## β-Si$_3$N$_4$, Pt interstitial defect, charge -1, spin 1/2, about C3h symmetry, nucleus: N with 3 Si at 1.72 to 1.76 Å, 2.93 Å from the atom with the most spin, mean of 6 alike
PBEsol on HSE06 geometries results
remark: this charge is never the stable one
¹⁴N Fermi contact hyperfine constant: 4.95 MHz
nitrogen-14 anisotropic hyperfine parameter (A∥ − a)/2: 1.50 MHz
¹⁴N quadrupole coupling constant e²qQ/h: -2.10 MHz
spin-up minus spin-down electron count in the atom's Voronoi cell: 0.033 electrons

## wurtzite GaN (P63mc), Co on Ga's site, charge 0, spin 2, about Cs symmetry, nucleus: N with 3 Ga at 1.94 to 1.95 Å and 1 Co at 1.96 Å, 1.96 Å from the atom with the most spin, mean of 3 alike
DD-PBE0 on HSE06 geometries results
¹⁴N Fermi contact hyperfine constant: 6.93 MHz
nitrogen-14 anisotropic hyperfine parameter (A∥ − a)/2: 1.58 MHz
¹⁴N quadrupole coupling constant e²qQ/h: -0.38 MHz
spin-up minus spin-down electron count in the atom's Voronoi cell: 0.197 electrons

## Si2N2O (Cmc21), vacancy of N next to interstitial H, charge -1, spin 1/2, about C1 symmetry, nucleus: N with 3 Si at 1.71 to 1.81 Å, 1.81 Å from the atom with the most spin
PBEsol on HSE06 geometries results
remark: this charge is never the stable one
¹⁴N Fermi contact hyperfine constant: 36.7 MHz
nitrogen-14 anisotropic hyperfine parameter (A∥ − a)/2: 2.13 MHz
¹⁴N quadrupole coupling constant e²qQ/h: -2.10 MHz
spin-up minus spin-down electron count in the atom's Voronoi cell: 0.059 electrons

## wurtzite AlN (P63mc), B on Al's site next to a vacancy of Al, charge 0, spin 3/2, about C1 symmetry, nucleus: N with 3 Al at 1.86 to 1.88 Å, 3.76 Å from the atom with the most spin
r2SCAN on HSE06 geometries results
remark: in a test radical the isotropic part was over 25% off the all-electron value
¹⁴N Fermi contact hyperfine constant: 15.8 MHz
nitrogen-14 anisotropic hyperfine parameter (A∥ − a)/2: 10.2 MHz